Calculated properties

| Compound | Symmetry | Case | Method | Remark | Electron band mass [m0] |
|---|---|---|---|---|---|
| B₂NP | R3m, no. 160 | - | PBE | doubtful: the gap is so narrow that the bands may be inverted | 0.41 |
| aluminium vanadate | P6₃mc, no. 186 | - | PBE | - | 3.01 |
| ordered Ge₀.₅Si₀.₅O₂ | P2₁, no. 4 | -3.6% biaxial strain in the (100) plane, other dimensions held | PBE+D3 | - | 0.57 |
| ordered In₂S₁.₅Se₁.₅ | R32, no. 155 | - | r2SCAN | doubtful: the gap is so narrow that the bands may be inverted | 0.05 |
| WMoO6 | P21 | -2% biaxial strain in the (001) plane | PBEsol | doubtful | 0.36 |
| Cs2Ge2Cl3Br3 | P-4m2 | - | PBEsol | - | 0.16 |
| AuScF₄ | Cmmm, no. 65 | - | r2SCAN+D3(BJ)-ATM | - | 0.75 |
| Ge2HfTiO6 | P4/mmm | on the lattice of Sn2HfTiO6 | PBEsol | - | 0.26 |